| formula | space group | theory | remark | result |
|---|---|---|---|---|
| Tl$_2$SrPb$_2$Se$_4$ | C2/m | PBEsol | - | average electron effective mass 0.53 m0 |
| CaLu$_2$O$_4$ | Fd$\bar{3}$m | HSE06+BSE | - | index of refraction n at a wavelength of 589 nm accounting for electron-hole attraction 1.942 |
| CdZn3SeTeS2 | Pmm2, no. 25 | HLE16 | - | computed band gap 2.0 eV |
| W$_2$SnSe$_5$Te | Cm | rVV10 | - | computed band gap 0.0 eV |
| Hf3ZrCN2 | I4mm | MACE-MPA-0 (machine-learned potential) | without LO-TO splitting | ω$_{max}$(Γ) 563 1/cm |
| Fe2CrCSn | P4/mmm | HSE06 | doubtful | minimum optical phonon frequency ω$_{min}$ at the Γ point (imaginary modes negative) 125.6 1/cm |
| LaMg2Ag4 | I4/mmm | LDA | - | formation enthalpy -0.3 eV/atom |
| TaAuCuZn | F$\bar{4}$3m | rMS-RPBEl | - | atomic volume 15 Å³/atom |